LDA predicts that C2 Ga1 In1 Mn6 (space group Fm$\bar{3}$m, no. 225) (spin polarization neglected) has a N(E) within ~0.2 eV of E$_{F}$ of 1.839 states/eV per atom.

r²SCAN gives Cd2 Pb6 S3 Se5 (space group Pm, no. 6) a V/N of 26.7 A^3/atom.

In the lab, Mn3Si (Fm-3m) shows an ordered moment of 0.19 μB (D0_3, for Mn, 4.2 K, B/D sites). PBE gives Mn3Si (space group Fm-3m) (remark: doubtful) a N(E) within ~0.2 eV of E$_{F}$ of 0.864 states/eV per atom, a mean magnitude of the group velocity on the Fermi surface of 1.862 10⁵ m/s, a spin polarisation of the electronic states near the Fermi level of 78.96 % and a maximum local spin moment of 2.232 μ_B.

PBE predicts that InGaSb2 (space group P3m1) has a ΔH$_{f}$ of -0.11 eV/atom.

HSE06@PBE gives Al1 As1 In1 P1 (space group R3m, no. 160) a calculated lowest direct band-gap energy E$_{dir}$ of 1.540 eV.

r²SCAN predicts that As4 Ge1 Si1 Zn2 (space group Pc, no. 7) has a V/N of 22.0 A^3/atom.

PBEsol gives In1 Lu1 O3 (space group R$\bar{3}$c, no. 167) a m$_{e}$* of 0.26 m₀.

PBE gives Nb2 W1 (space group P$\bar{3}$m1, no. 164) ((0001) plane strained biaxially by +1%) an ε$_{⊥}$ (normal to the (0001) plane) of -1.463 %.

PBEsol predicts that BaSnTe2 (space group R-3m) has a ρ$_{calc}$ of 5.766 g cm⁻³, a mean NN distance of 3.274 Å, an a-axis lattice constant of 4.678 Å, a lattice parameter c of 23.31 Å and a ⟨d$_{NN}$⟩ (Sn site, 6-fold coordination) of 3.218 Å.

SCAN predicts that ordered Sn$_{0.5}$Si$_{0.5}$C (space group P$\bar{4}$m2, no. 115) (remark: doubtful: it includes the strain energy of another functional's geometry) has a ΔH$_{f}$ of 0.34 eV/atom.

PBEsol predicts that ordered Sc$_{0.5}$In$_{0.5}$N (space group P4/mmm, no. 123) (under uniaxial strain of -1% in the [100] direction) (remark: without LO-TO splitting) has an ω$_{max}$(Γ) of 502 cm^-1.

SevenNet-0 (machine-learned potential) gives Li2 Nb1 O6 Ta1 (space group C2, no. 5) ((100) plane strained biaxially by +1%) a strain-induced change in total energy of 0.900 meV per atom and a direction-averaged in-plane stress σ$_{ip}$ (positive for tension) of 1.141 GPa.

PET-MAD-S 1.6+D3(BJ) (machine-learned potential) gives Bi2 I1 Te1 (space group R$\bar{3}$m, no. 166) ((0001) plane strained biaxially by -2.4%) a strain-induced change in total energy of 6.435 meV per atom and a direction-averaged in-plane stress σ$_{ip}$ (positive for tension) of -1.160 GPa.

PBE gives Pb2Si (space group Imm2) (+0.75% uniaxial strain along [100]) a N(E) within ~0.2 eV of E$_{F}$ of 0.218 states/eV per atom, a strain-induced change in total energy of 0.133 meV per atom and a tension-positive uniaxial stress of 0.164 GPa.

In the lab, unstrained PdMn (P4/mmm) shows an ordered moment of 4.4 μB (for Mn, neutron diffraction). PBEsol predicts that CsCl-type PdMn ((110) plane strained biaxially by +3%) has a N(E) within ~0.4 eV of E$_{F}$ of 0.578 states/eV per atom, a maximum local spin moment of 3.830 μ_B, a strain-induced change in total energy of 15.71 meV per atom and a direction-averaged in-plane stress σ$_{ip}$ (positive for tension) of 5.840 GPa.

PBE0 predicts that O6 Sr2 Ti1 Zr1 (space group Amm2, no. 38) has a calculated band gap E$_{g}$ of 5.16 eV.